First-principles data

Crystal & Space group & System & Functional & Remark & Result \\
\hline
Σ25(534) STGB (rotation axis [11$\bar{2}$]) in face-centered cubic Cu & - & - & DFT (r2SCAN) & not checked against measurements & work of separation 2.63 J/m² \\
amorphous InZnO_x (In/Zn = 1/1) & - & In atom (neighbours O at 2.07, 2.10, 2.13, 2.18 and 2.29 Å; nearest metal In at 3.13 Å; 2.34 Å from the defect) at an O vacancy (charge +2; the missing O was bonded to 4 In; nearest metals In at 1.8 Å, In at 2.3 Å, In at 2.7 Å, In at 2.7 Å and In at 3.4 Å) & LAK on r²SCAN geometries & such values missed their lab check, which had only other elements; a learned potential made the glass; the structure isn't a minimum in HSE06; includes a lasting rearrangement of the glass & quadrupole coupling C_Q of ¹¹⁵In -174 MHz; field-gradient asymmetry η 0.52 \\
WSi$_{2}$ & - & [1$\bar{1}$1] step on the (110) surface, C11b structure, unreconstructed, one layer high, from the vicinal (3 2 -1) surface with terraces 9.8 Å wide, lowest-energy edge termination in PBEsol at midway chemical potentials, whose least coordinated atom is Si with 5 neighbours, stoichiometric, mean over the Si atoms with 8 neighbours within 3.13 Å & DFT-PBEsol & - & outward displacement from the bulk site (normal to the vicinal surface) 0.01 Å; mean change in its bond lengths from the bulk -0.1 % \\
a-SiO$_{2}$ with CH$_{3}$ bonded to surface Si at 4.1 groups/nm² & - & surface Si atom (bonded to 4 O; 2.2 Å below the adsorbate-free surface's top heavy atom) beside reacted Cl2 (split into CH3Cl (with CH3 from the slab, with no bond to the surface) and Cl (on Si)), areal coverage of 0.69 per square nanometer & r²SCAN+rVV10 & one small patch, and a learned potential made the glass; other products may be lower & shortest bond length Si-O 1.60 Å; longest bond length Si-O 1.64 Å \\
the gas-phase reaction Al(N(CH3)2)2(acac) → Al(N(CH3)2)2 + acac & - & acac: acetylacetonate & RPBE//PBE0-D3(BJ) & not checked against measurements & reaction enthalpy at 298 K 472.4 kJ/mol \\
SrRuO$_{3}$/t-PbTiO$_{3}$ (P4mm)/SrRuO$_{3}$ (001) junction with RuO$_{2}$-terminated electrodes at zero bias (short circuit) & - & t$_{FE}$ = 17 cation layers, PbO-terminated, film strain ε$_{xx}$ = ε$_{yy}$ = -1%, cubic perovskite SrRuO$_{3}$ strained to the FE lattice, sharp interfaces, single domain, layer index starting at the interface at the tail of P & r²SCAN+rVV10 & not checked against measurements & out-of-plane polar cation-anion offset in cation plane 1 0.37 Å; out-of-plane polar cation-anion offset in cation plane 2 0.30 Å; out-of-plane polar cation-anion offset in cation plane 3 0.38 Å; out-of-plane polar cation-anion offset in cation plane 4 0.31 Å; out-of-plane polar cation-anion offset in cation plane 5 0.38 Å; out-of-plane polar cation-anion offset in cation plane 6 0.31 Å \\
alpha-Si$_{3}$N$_{4}$ & P31c & gold at the silicon position, at the 6c position, 4 × N at ⟨d⟩ = 1.74 Å, Δμ = 0 for every species exchanged, relative to its elemental phase & hybrid DFT (HSE06) & not checked against measurements & formation energy with Fermi level in mid gap 8.92 eV; most stable charge with Fermi level in mid gap -2 e; formation energy with Fermi level at valence band top (charge +3) 9.30 eV; formation energy with Fermi level at valence band top (charge +1) 10.01 eV; formation energy with Fermi level at valence band top (charge 0) 10.59 eV; formation energy with Fermi level at valence band top (charge -1) 12.31 eV \\
amorphous InZnO_x (In/Zn = 1/3) & - & O atom (bonded to 1 In and 3 Zn at 1.91 to 2.16 Å) (the 2nd highest in coupling of 3 such), pristine, quenched model 4 & r²SCAN with semicore states & such values missed their lab check; a learned potential made the glass & quadrupole coupling C_Q of ¹⁷O 1.39 MHz \\
H/Si(111) (1 ML, one H on each top Si) & - & Xe atom (no bond to the surface) of reacted XeF2 (split into Xe (with no bond to the surface), F (on Si) and HF (with H from the slab, with no bond to the surface)), areal coverage of 0.87 per square nanometer & r²SCAN ΔSCF on r²SCAN+rVV10 geometries & not checked against measurements; other products may be lower & core-level Xe 3d5/2 binding-energy shift (relative to Xe bonded to 2 F in gaseous XeF2) -4.47 eV; initial-state part of the Xe 3d5/2 shift (relative to Xe bonded to 2 F in gaseous XeF2) -3.48 eV; final-state (screening) part of the Xe 3d5/2 shift (relative to Xe bonded to 2 F in gaseous XeF2) -0.99 eV \\
pristine monoclinic HfO$_{2}$($\bar{1}$11) & - & surface O atom (bonded to 3 Hf, and to Hf of the adsorbate; 0.4 Å below the adsorbate-free surface's top heavy atom) beside intact adsorbed Hf(NMe2)4, areal coverage of 0.76 per square nanometer & r²SCAN ΔSCF on r²SCAN+rVV10 geometries & its lab check passed, but had no case like this & core-level O 1s binding energy (from the vacuum level of the adsorbate-free surface, calibrated to one measured line) 535.31 eV; core-level O 1s binding-energy shift (relative to the substrate's own line) -0.18 eV; initial-state part of the O 1s shift (relative to the substrate's own line) -0.06 eV; final-state (screening) part of the O 1s shift (relative to the substrate's own line) -0.12 eV \\
gas-phase dissociation PCl2(OEt) → PCl2 + OEt & - & - & PBE0-D3(BJ)//ωB97X-D3(BJ) & not checked against measurements; a structure keeps a stray imaginary mode & bond dissociation energy at 0 K 3.51 eV \\
Br atom transfer from adsorbed AlBr$_{2}$Cl to the Al-terminated Al$_{3}$Ti(110) surface, leaving AlBrCl* & - & - & harmonic transition-state theory on RPBE//rev-vdW-DF2 & - & log10 of the forward rate constant in s⁻¹ (200 °C) 11.1; log10 of the forward rate constant in s⁻¹ (300 °C) 11.3; log10 of the forward rate constant in s⁻¹ (400 °C) 11.5; log10 of the backward rate constant in s⁻¹ (300 °C, per site at unit coverages) 11.0; log10 of the reaction probability per collision from the gas (300 °C) 0.0 \\